First-principles data

Within DFT (LDA), t-phase ZrO<sub>2</sub> (P42/nmc) with 12.5 cation % La filled layer by layer into adjacent cation planes stacked along [010] of the polar phase and compensating vacancies at 3.12% of the O positions (supercell of Zr<sub>28</sub>La<sub>4</sub>O<sub>62</sub>, σ<sub>ij</sub> = 0 for all components) (remark: the same calculation in r2SCAN+rVV10 missed its lab check; the tetragonal cell is distorted, and is tetragonal only on average) is found to have a mean static k value at fixed strain of 28.9, a lowest principal low-frequency permittivity at constant strain, electronic plus ionic of 24.1, an intermediate principal value of the clamped static dielectric tensor of 28.3 and a greatest principal value of the static relative permittivity tensor at zero strain change of 34.4.

acetylacetone (enol) adsorbed on fluorinated anatase TiO2(101), with 5.2 terminal F and 5.2 bridging F per nm² (intact molecule, surface coverage 0.86 nm^-2) was studied in RPBE-D3//r2SCAN+rVV10 (remark: not checked against measurements; a bond of the surface opens), where its binding energy to the surface (negative if bound) equals -0.45 eV.

Within DFT-r2SCAN, missing O atom near the interface of amorphous HfO<sub>2</sub> with amorphous InGaZn<sub>4</sub>O<sub>7</sub> (5.4 Å into the amorphous HfO2 from interface 1, total charge +1, reaction: H in the O vacancy → the vacancy + H on a nearby anion) (remark: one path at one site in one model; only H's modes are counted; not checked against measurements) is found to have a change in forward barrier height due to zero-point energy, for hydrogen of -0.065 eV, a zero-point energy of the transition state minus that of the reactant state, with deuterium of -0.046 eV, a ΔZPE of the reverse barrier with hydrogen of -0.183 eV, a change in reverse barrier height due to zero-point energy, D case of -0.129 eV, a ΔZPE of reaction for H of 0.118 eV and a ΔZPE of reaction for D of 0.083 eV.

wurtzite AlN with 25% In on the cation sublattice (σ = 0, Al<sub>36</sub>In<sub>12</sub>N<sub>48</sub> SQS (one configuration), homogeneous P reversal, wurtzite → h-BN-like → inverted wurtzite) was studied in r2SCAN+rVV10 (remark: this method missed its lab check; real films switch at far lower fields), where its intrinsic switching field from the maximum slope of the energy path, forward equals 36.7 MV/cm and its backward intrinsic coercive field (maximum-slope estimate from the switching path) equals 36.3 MV/cm.

F at the Σ17 (530)/[001] STGB of body-centered cubic Mo (most stable site, solute coverage of 1 atom per 0.87 nm²) was studied in DFT-r2SCAN, where its shortest F-Mo distance from the solute equals 2.10 Å, its Bader charge of the F solute equals -0.82 e and its atomic volume of the F solute (Voronoi) equals 12.6 Å3.

the reaction C2H5* → CH3CH* + H* on Si-terminated PtSi(011) (axes b < a < c) was studied in rev-vdW-DF2 (remark: not checked against measurements), where its ΔE<sub>rxn</sub> (species adsorbed separately) equals 0.79 eV.

Within DFT-HSE06, O interstitial near the amorphous Al<sub>2</sub>O<sub>3</sub>/amorphous InGaZnO<sub>4</sub> interface (1.5 Å from interface 1 in a-InGaZnO<sub>4</sub>, bonded to 1 O for q = +2 and to 1 Al + 1 Ga for q = -2) (remark: one site in one model; includes a wider rearrangement of the stack; the defect moves or rebonds away from this site; not converged with the cell's size; its depth differs with its charge; this method missed its lab check) is found to have an effective U for charge state -1 of -2.64 eV.

an adlayer of dmbd on Al-terminated RuAl(100) (1.61 nm² cell, dmbd: 2,3-dimethylbutadiene) was studied in rev-vdW-DF2, where its Φ(θ = 0.6 nm⁻²) equals 3.46 eV, its average QTAIM (Bader) charge per adsorbate at 0.6 nm⁻² equals -1.54 e, its Φ(θ = 1.2 nm⁻²) equals 3.51 eV, its average QTAIM (Bader) charge per adsorbate at 1.2 nm⁻² equals -1.53 e, its Φ(θ = 1.9 nm⁻²) equals 3.53 eV and its average QTAIM (Bader) charge per adsorbate at 1.9 nm⁻² equals -1.51 e.